Crystal & Space group & System & Method & Result \\
\hline
Sb2Se2Te & R-3m & +1% biaxial strain in the (0001) plane & PBE+D3(BJ) & strain energy 1.364 meV/atom; average in-plane stress (σ$_{xx}$ + σ$_{yy}$)/2 (tensile > 0) 0.799 GPa \\
CuPt-ordered AlGaAs2 & R3m & - & DFT-LDA & V/N 22.4 Å³/atom \\